Calculated properties

Within r²SCAN+rVV10, ZnMnO3 (0001) (space group R-3) is found to have a semilocal electron affinity χ = E_vac − EC of 4.06 eV and a semilocal ionization energy of 6.15 eV.
Within PBEsol, Mg3Ti9O20 (space group Cm) is found to have a cell volume per atom of 11.3 Å3/atom.
Within r²SCAN, antimony dissolved at low concentration in Y20Si11Sb (space group Amm2) is found to have an impurity solution enthalpy of -2.92 eV, a dopant solution energy at the solubility limit of 0.09 eV, a volume change per dopant atom of 8.1 Å^3 and a binding energy E_bind between a dopant atom and a vacancy of 0.00 eV.
Within r²SCAN, K2(N3)Br (10-14) (space group R-3m) is found to have a molecular H2 adsorption energy (DFT, r2SCAN) of -0.06 eV.
Sc2Ti4O9 (space group P-3c1) was studied in r²SCAN (remark: the magnetic order is undecided), where its max. atomic moment equals 0.62 μ_B, its magnetization equals 0.15 T and its absolute spin polarisation at the Fermi level equals 82 %.
Within r²SCAN, B19 MoIr (space group Pmma) is found to have a G of 184 GPa and an E-modulus of 465 GPa.
ThTaC2 (001) (space group Pnma) was studied in r²SCAN, where its surface energy γ equals 2.06 J/m^2.
Within r²SCAN+U, NaSr9Fe5Mo5O30 (space group I-4) is found to have an E_f of -2.49 eV/atom.
Within PBEsol, Y2Te5 (space group Cmcm) is found to have a magnetization M of 0.00 Bohr magnetons per atom.
CuZn2AlS4 (space group I-4) was studied in r²SCAN, where its G equals 37 GPa and its E-modulus equals 96 GPa.
K2ZnI4 (space group P21/m) was studied in r²SCAN, where its magnetization M equals 0.00 Bohr magnetons per atom.
Within r²SCAN+rVV10, Ge3Se4 (space group R-3m) is found to have a volumetric mass density of 5.71 g/cm^3, a decomposition energy ΔEd (compound minus competing phases) of 69 meV/atom, an E_coh of 3.48 eV/atom and a N(EF) of 0.40 per eV per atom.
BeAl2O4 (space group Pnma) was studied in r²SCAN, where its magnetization M equals 0.00 Bohr magnetons per atom.
Fe8Co2Ge (space group C2/m) was studied in r²SCAN, where its max. atomic moment equals 2.90 μ_B, its magnetization equals 2.21 T, its absolute spin polarisation at the Fermi level equals 38 % and its energetic preference for ferromagnetism over the lowest-lying alternative ordering equals 117 meV per magnetic atom.
Within PBEsol, ScTi2N3 (space group P-3m1) is found to have a magnetization M of 0.00 Bohr magnetons per atom.
Within r²SCAN, Li2TmPd2 (space group I4/mmm) is found to have a cell volume per atom of 17.0 Å3/atom.